When a surface Hf atom (bonded to 4 O and 2 F, and to Br of the adsorbate; 0.9 Å below the adsorbate-free surface's top heavy atom) beside reacted HBr (split into Br (on Hf) and H (on O)) on fluorinated (001)-oriented m-HfO2 slab with 7.6 bridge-bonded F atoms per nm² (coverage 0.95 per nm²) is calculated with HSE06 ΔSCF on r2SCAN+rVV10 geometries (remark: its lab check passed, but had no case like this; one of several forms of this termination; the surface is metastable, as it has a lower form; other products may be lower; less sure for a transition metal in a compound), the binding energy offset of the hafnium 4f7/2 photoemission peak from the substrate's own peak is 0.48 eV.